optB86b-vdW gives Cu4ZrTe4 (space group I-42m, tetragonal) an energy of formation of -0.3 eV/atom.
r²SCAN gives SmGd3Al4O12 (space group Pm, monoclinic) an energy of formation of -3.6 eV/atom.
r²SCAN gives HgNO3 (space group P21, monoclinic) an energy of formation of -0.3 eV/atom.
r²SCAN predicts that Mn2Al3Si2 (space group Cm, monoclinic) has an energy of formation of -0.1 eV/atom.
r²SCAN gives Y3Ir2Si3 (space group Cmcm, orthorhombic) an energy of formation of -1.1 eV/atom.
r²SCAN gives SrCu4F12 (space group Im-3) an energy of formation of -2.2 eV/atom.
r2SCAN+U gives MgTeO3 (space group Pnma) an energy of formation of -1.9 eV/atom.
r2SCAN+rVV10 gives VCd16Sn15As24P8 (space group P1, triclinic) an energy of formation of -0.2 eV/atom.